We ran HSE06+D3 on BiCuSeBr₂ in Cmcm, #63 (spin-paired calculation) and found that its E_f is -0.52 eV per atom. We ran r²SCAN on EuPt₂Al₂ in P4/nmm, #129 and found that its E_f is -1.12 eV per atom. We ran r²SCAN on CeNi₅As₃ in Cmcm, #63 and found that its E_f is -0.61 eV per atom. When V₄AsCl₅ in C2/m, #12 is calculated with r²SCAN, the E_f is -1.29 eV per atom. When Y₂Au₅In₃ in R3̄m, #166 is calculated with r²SCAN, the E_f is -0.63 eV per atom. We ran r²SCAN on Gd2Ru3Ir in P63/mmc and found that its E_f is -0.41 eV per atom. When Hf₂CuAl₃ in R3̄m, #166 is calculated with r²SCAN, the E_f is -0.50 eV per atom. We ran PBE on MnP2O6 in C2 and found that its E_f is -2.00 eV per atom.